First-principles data

[r2SCAN] orthorhombic Rh2Ta(0 0 1) surface (Pnma), d_slab = 16.5 Å: workfunction = 4.2 eV
[r2SCAN] Pd8MnV2, (100) slab, ~13 Å thick, indexed on the ordered crystal's axes, outermost Pd replaced by Ni (remark: doubtful): workfunction = 3.9 eV
[HSE06] tetragonal PdRhSc2(1 1 0) surface (P4/mmm), d_slab = 9.0 Å: workfunction = 3.8 eV
[r2SCAN] hexagonal Sn2FeY6(10-10) surface (P-62m), d_slab = 7.0 Å: workfunction = 3.2 eV
[HSE06] tetragonal Al2CuNi(1 1 0) surface (P4/mmm), d_slab = 8.2 Å (remark: doubtful): workfunction = 4.8 eV
[vdW-DF2] AgW6, (110) slab, ~8 Å thick ({521} of the parent cubic lattice), outermost W replaced by Re: workfunction = 4.7 eV
[PBEsol] CoPt2 (P-62m), (10-10) surface, 18.9 Å film: workfunction = 5.4 eV
[OFR2] monoclinic PtLaGe3(1 0 0) surface (P2/m), d_slab = 12.7 Å: workfunction = 4.0 eV
[LDA] tetragonal MoNb4(1 1 0) surface (I4/m), d_slab = 10.3 Å: workfunction = 3.4 eV
[HSE06] TaHf2S3Se3, 2D slab (remark: doubtful): workfunction = 4.9 eV
[r2SCAN] tetragonal FeMnLaSi2(1 0 0) surface (I-4m2), d_slab = 4.0 Å: workfunction = 3.3 eV
[PBEsol] tetragonal Al2BAs3(1 0 0) surface (I-4m2), d_slab = 5.6 Å (remark: doubtful): workfunction = 5.1 eV